First-principles data

the aqueous equilibrium [Cu(H2O)4]⁺ + C2H4N4 ⇌ [Cu(C2H4N4)(H2O)2]⁺ + 2 H2O (ligand, in any protonation state: 3-amino-1,2,4-triazole) was studied in r2SCAN-D4/SMD//B3LYP-D4 with no outer waters (remark: the same calculation in ωB97M-V/SMD missed its lab check; the method's mean absolute error on like measurements is 8.8 log units), where its log10 of the complex formation constant at 25 °C equals 8.5.

Within PBE0-D3(BJ)/SMD//B3LYP-D4 with 12 explicit outer waters, [Sn(H2O)5]²⁺(aq) + NH3(aq) ⇌ [Sn(NH3)(H2O)5]²⁺(aq) (remark: the same calculation in ωB97M-V/SMD missed its lab check; the method's mean absolute error on like measurements is 2.2 log units) is found to have a log10 of the complex formation constant at 25 °C of -0.9.

Within ωB97M-V/C-PCM//B3LYP-D4 with no outer waters, the substitution of CH2N5⁻ for H2O in aqueous [Ga(H2O)6]³⁺ to form [Ga(CH3N5)(OH)(H2O)4]²⁺ (ligand, in any protonation state: 5-aminotetrazolate) (remark: the same calculation in ωB97M-V/SMD missed its lab check) is found to have a log10 of the complex formation constant at 25 °C of 24.3.

the complex formation equilibrium [Bi(NH3)2(H2O)6]³⁺ + NH3 ⇄ [Bi(NH3)3(H2O)3]³⁺ + 3 H2O in aqueous medium was studied in ωB97M-V/SMD//B3LYP-D4 with no outer waters (remark: this method missed its lab check; the method's mean absolute error on like measurements is 8.1 log units), where its log10 of the complex formation constant at 25 °C equals 5.3 and its standard Gibbs free energy of reaction at 25 °C equals -30.4 kJ/mol.

Within ωB97M-V/SMD//B3LYP-D4 with no outer waters, the binding of Cl⁻ to [CdCl2(H2O)4] in water to give [CdCl3(H2O)3]⁻ and H2O (remark: this method missed its lab check; the method's mean absolute error on like measurements is 8.1 log units) is found to have a log10 of the complex formation constant at 25 °C of 6.1 and a standard Gibbs free energy of reaction at 25 °C of -35.0 kJ/mol.

Within PBE0-D3(BJ)/SMD//B3LYP-D4 with no outer waters, the aqueous equilibrium [Cu(H2O)4]⁺ + NH3 ⇌ [Cu(NH3)(H2O)2]⁺ + 2 H2O (remark: the same calculation in ωB97M-V/SMD missed its lab check; the method's mean absolute error on like measurements is 8.8 log units) is found to have a log10 of the complex formation constant at 25 °C of 10.1.

the reaction [SnF(H2O)5]³⁺ + F⁻ ⇌ [SnF2(H2O)4]²⁺ + H2O in aqueous solution was studied in LC-ωPBE-D3(BJ)/SMD//B3LYP-D4 with no outer waters (remark: the same calculation in ωB97M-V/SMD missed its lab check; the method's mean absolute error on like measurements is 8.8 log units), where its log10 of the complex formation constant at 25 °C equals 28.1.

the substitution of C2H4NO2⁻ for H2O in aqueous [Au(H2O)4]³⁺ to form [Au(C2H5NO2)(OH)(H2O)2]²⁺ (ligand, in any protonation state: glycinate) was studied in r2SCAN-D4/SMD//B3LYP-D4 with no outer waters (remark: the same calculation in ωB97M-V/SMD missed its lab check; the method's mean absolute error on like measurements is 8.8 log units), where its log10 of the complex formation constant at 25 °C equals 44.4.